{"formula": "tetragonal SrTiO3", "sg": "I4/mcm", "case": "Co on Ti's site, charge -2, spin 3/2, about Ci symmetry, nucleus: Ti with 6 O at 1.82 to 2.05 Å, 3.85 Å from the atom with the most spin, mean of 2 alike", "xc": "DD-PBE0 on HSE06 geometries", "remark": "hardly checked against measurements for such a metal; some of the distortion may be the host's own", "⁴⁷Ti isotropic hyperfine coupling constant [MHz]": -1.21, "⁴⁷Ti anisotropic hyperfine coupling b (A∥ = a + 2b) [MHz]": -0.23}
{"formula": "rutile TiO2", "sg": "P42/mnm", "case": "Hg on Ti's site, charge -1, spin 1/2, about Ci symmetry, nucleus: Ti with 6 O at 1.91 to 1.99 Å, 3.56 Å from the atom with the most spin, mean of 2 alike", "xc": "HSE06", "remark": "this charge is never the stable one", "⁴⁷Ti isotropic hyperfine coupling constant [MHz]": -0.10, "⁴⁷Ti anisotropic hyperfine coupling b (A∥ = a + 2b) [MHz]": -0.33, "⁴⁷Ti quadrupolar coupling constant [MHz]": -14.5, "quadrupole asymmetry parameter": 0.72, "∫(ρ↑ − ρ↓) dV over the atom's Voronoi cell [electrons]": 0.001}
{"formula": "monoclinic hafnium oxide", "sg": "P21/c", "case": "Ti_Hf–In_Hf center, charge 0, spin 1/2, about C1 symmetry, nucleus: Ti with 7 O at 1.89 to 2.27 Å, part of the defect, 2.05 Å from the atom with the most spin", "xc": "DD-PBE0 on HSE06 geometries", "remark": "transition-metal guests' couplings missed their lab check; a lower, rearranged state exists; much of the isotropic part may be the PAW potential's error; the orbital term is left out, and may be large", "⁴⁷Ti isotropic hyperfine coupling constant [MHz]": 3.41}